Calculated properties

According to r2SCAN+rVV10, GaZn2AgTe4 (space group I-42m) has a mh* (ab plane) of 0.53 m₀ and a c-axis hole effective mass of 0.51 m₀.
At the r2SCAN shifted to the HSE06 gap+SOC level, Au2SrO2 (space group I4_1/amd) shows an ordinary refractive index at 589 nm of 2.90 and a refractive index n in the crystallographic c direction at λ = 589 nm of 2.75.
According to r2SCAN+rVV10, C22H42Cl4N4Pd (space group C2/m) has a chlorine electric field gradient (Vzz) of 18.6 ×10²¹ V/m², a ηQ(Cl) of 0.16, a Cl quadrupolar coupling constant CQ (absolute value) of 36.7 MHz and a highest ν_NQR(Cl) of 18.4 MHz.
According to r2SCAN+rVV10, La6GeS5 (space group C2/m) has a shear modulus G of 44.6 GPa, a modulus of elasticity of 113 GPa, a Poisson's ratio of 0.27, a volumetric mass density of 5.63 g/cm³, a bulk modulus (K) of 80.8 GPa and a universal elastic anisotropy index of 1.7.